Formula  Case  Functional  Remark  Result
ZnO in the flat-layer P6_3/mmc-type hexagonal structure (planarity imposed), with Li on 4.17% and In on 4.17% of cation sites  relaxed lattice parameters and positions (zero stress), one Zn44Li2In2O48 SQS, no configurational averaging  r2SCAN+rVV10  not checked against measurements  energy relative to the wurtzite phase 88.1 meV per formula unit
antiparallel SnSe2 homobilayer switching from AbC AcB to AbC BaC stacking by interlayer sliding  under a normal load of 8 GPa, stacking sequence read from the bottom, uppercase = anion  r2SCAN+rVV10  not checked against measurements  energy of a shear domain wall (Frenkel-Kontorova model) 1.609 eV/nm; energy of a tensile domain wall (Frenkel-Kontorova model) 2.619 eV/nm; width of a tensile domain wall (Frenkel-Kontorova model) 2.63 nm
a-InGaZnO4 model prepared by cooling at 3 K/ps  O atom (neighbours Ga at 1.83 Å (which has 4 O), Zn at 1.92 Å (4 O), Zn at 1.93 Å (4 O)), defect-free, melt-quenched sample 1, broadened by 1 eV, energy scale aligned to the experimental peak of ZnO  r2SCAN with a full core hole  not checked against measurements; a learned potential made the glass  peak cross-section of the O K-edge absorption (1st of 2 peaks) 1.20 Mb; peak cross-section of the O K-edge absorption (2nd of 2 peaks) 0.38 Mb
T2-V5SiB2  DFT-r2SCAN optimised crystal structure  HSE06 + Boltzmann transport with a constant mean free path  not checked against measurements  transverse orbital magnetoresistance Δρ/ρ (averaged over three axes, with field times mean free path at 100 T nm) 1.8 %; transverse orbital magnetoresistance Δρ/ρ (averaged over three axes, with field times mean free path at 1000 T nm) 54 %; longitudinal orbital magnetoresistance Δρ/ρ (averaged over three axes, with field times mean free path at 100 T nm) 0.60 %; longitudinal orbital magnetoresistance Δρ/ρ (averaged over three axes, with field times mean free path at 1000 T nm) 11 %
CH3Br(a) → CH3(a) + Br(a) on Al3Sc(111)-Al/Sc  -  harmonic transition-state theory on rev-vdW-DF2  this method missed its lab check on barriers  log10 of the forward rate constant in s⁻¹ (200 °C) 9.8; log10 of the forward rate constant in s⁻¹ (300 °C) 10.5; log10 of the forward rate constant in s⁻¹ (400 °C) 11.1; log10 of the backward rate constant in s⁻¹ (300 °C, per site at unit coverages) -3.8; log10 of the reaction probability per collision from the gas (300 °C) 0.0
a-Al2SiO5  reaction Al-O + H2O → Al-OH + H-O of one molecule with one Al-O bond, one site selected for a low-lying transition state and product, d(Al–O) = 1.7 Å, ∠Al–O–Al = 126°, attacked Al with 4 O neighbors, leaving O with 2 Al  r2SCAN+rVV10  this method missed its lab check on reaction energies; a learned potential made the glass; other bonds change too; the search is unsure in glasses with a metal; the attacked bond doesn't fully break  reaction energy (from the free gas and the empty glass, negative if favourable) -1.88 eV
La in place of Hf paired with a vacancy of O at the 180° domain wall on (010) in polar orthorhombic (Pca21) HfO2  with the tetragonal pattern reversed and the polar layers in register, which is locally Pbca, charge +1, defect at (0, 0, 0) and (0.25, -0.25, 0.25) of the non-polar parent's cell, 3-fold O site, one defect per 53 Å² of wall  LDA on r2SCAN+rVV10 geometries  not checked against measurements; the defect's form is only metastable; a lower form on the path isn't counted; uncorrected for its images' field, which can attract the wall  binding energy to the wall (positive if they attract) -0.038 eV
wz-GaN:Mg,Si with 8.33% Mg and 8.33% Si as percentages of all cation sites  (0001) growth plane, -2% biaxial strain, disorder represented by a single quasi-random Ga40Mg4Si4N48 supercell  DFT-PBEsol  not checked against measurements  electromechanical coupling kt² 0.8 %
a-SiO2 (4.1 OH/nm²)  band of the Si-O stretch of OH bonded to Si (mixed with the bend of OH bonded to Si; motion of the slab's own bonds; the higher in wavenumber of 2 such; one mode per cell) at the reacting site after the step O-H* + SiH3(NiPr2) → O-SiH3* + HNiPr2, in-plane cell area of 1.5 nm²  DFT-PBEsol  such values missed their lab check in r2SCAN+rVV10; one small patch, and a learned potential made the glass; the product may have lower forms  harmonic wavenumber 1058 cm-1
aqueous cleavage of the Sn-O bond of Sn(CH3)(OH)2-OSn(OH)2CH3 (a cluster model of a tin-oxo resist) by HO2⁻ (keeping its O-O bond)  3 additional explicit waters, etchant concentration 1 mol/L, via initial coordination of the entering group to the metal  PBE0-D3(BJ)/SMD//B3LYP-D4  this method missed its lab check; includes the metal's uptake of water; the metal may hold too few waters; forms with a further bridge, which can be much lower, were left out  Gibbs energy of the reactant complex relative to the separated reactants (25 °C) -32.6 kJ/mol; Gibbs energy of the first transition state relative to the separated reactants (Sn-O forms, 25 °C) -21.5 kJ/mol; Gibbs energy of the first intermediate relative to the separated reactants (with the bond whole and a new group other than water on the metal, 25 °C) -27.2 kJ/mol; Gibbs energy of the second transition state relative to the separated reactants (2 H transfers, 25 °C) -13.3 kJ/mol; Gibbs energy of the second intermediate relative to the separated reactants (with the bond whole and a new group other than water on the metal, 25 °C) -38.0 kJ/mol; Gibbs energy of the product complex relative to the separated reactants (25 °C) -22.1 kJ/mol
Hf(MeCp)2Me(OMe) adsorbed on bare β-Mo2N(001)  coverage 0.69 per nm², reacted: split into HfC13H17O (on Mo) and CH3 (on Mo), 1 Hf-C bond opened  vdW-DF2  the same calculation in r2SCAN+rVV10 missed its lab check; the surface is metastable, as it has a lower form; other products may be lower  reactive adsorption energy from the gas (negative if exothermic) -1.10 eV
the gas-phase dissociation InMe(tBu)⁺ → In(tBu) + CH3⁺  -  ωB97M-V//ωB97X-D3(BJ)  not checked against measurements  dissociation energy at 0 K 5.28 eV